DFT results

formula; space group; method; result
trigonal Ba3PbFe2O9; P-3m1, #164; r²SCAN+U; "free-carrier plasma frequency 2.03 eV; RMS Fermi velocity 3.94 ×10⁵ m/s; λ × ρ_0 49.6 ×10⁻¹⁶ Ω m²; minimum plasma frequency 2.01 eV; maximum plasma frequency 2.04 eV; best-axis ρλ 49.1 ×10⁻¹⁶ Ω m²"
orthorhombic Pb3Y2Sn3S12; Pmc21, #26; r2SCAN; "DOS effective mass m_d* of the conduction band 0.41 mₑ; effective DOS N_c (T = 300 K) 6.6e+18 cm⁻³; energy distance from the lowest conduction band to the next 0.35 eV; effective mass (holes) 1.3 mₑ; hole DOS effective mass 1.9 mₑ; N_v at 300 K 6.6e+19 cm⁻³"